First-principles data

Q: What does ωB97M-V//r2SCAN+rVV10 give for WF<sub>6</sub> on GaN(10-10) with full OH coverage of the top Ga atoms and full H coverage of the top N atoms (one per atom) (coverage 1.01 per nm², intact) (remark: not checked against measurements; at best metastable, as a reacted form is lower in r2SCAN+rVV10; a bond of the surface opens)?
A: The E<sub>slab</sub>+ads − E<sub>slab</sub> − E<sub>ads</sub>,free is -1.36 eV.

Task: estimate the RPBE//rev-vdW-DF2 result for SiH<sub>3</sub>N(CH<sub>3</sub>)<sub>2</sub> adsorbed on the Si-terminated (10-12) face of NbSi<sub>2</sub> after preadsorption of 3.9 CH<sub>3</sub>O species per nm² (1.53 nm² cell) (remark: the same calculation in rev-vdW-DF2 missed its lab check on clean surfaces; an adsorbed state may be short-lived).
Answer: chemisorption or physisorption energy (negative if bound) -0.01 eV